DFT results

1. Zr5Bi [Cmmm, no. 65]: r²SCAN shear modulus μ 30 GPa, modulus of elasticity 83 GPa
2. calcium nitride fluoride [R-3m, no. 166]: r²SCAN shear modulus μ 48 GPa, modulus of elasticity 120 GPa
3. ZnGaAsS [R3m, no. 160]: r2SCAN+rVV10 shear modulus μ 42 GPa, modulus of elasticity 106 GPa
4. Tb5GeSi2 [I4/mcm, no. 140], spin polarisation off: r²SCAN shear modulus μ 36.4 GPa, modulus of elasticity 92.4 GPa
5. CaAu [Cmcm]: r²SCAN shear modulus μ 20 GPa, modulus of elasticity 53 GPa
6. RbSm2Ag3Se5 [Cmcm, no. 63]: r2SCAN+rVV10 shear modulus μ 22 GPa, modulus of elasticity 56 GPa
7. W3Mo [Fm-3m]: r²SCAN shear modulus μ 149 GPa, modulus of elasticity 386 GPa
8. B1 cerium nitride: DFT-LDA shear modulus μ 80 GPa, modulus of elasticity 209 GPa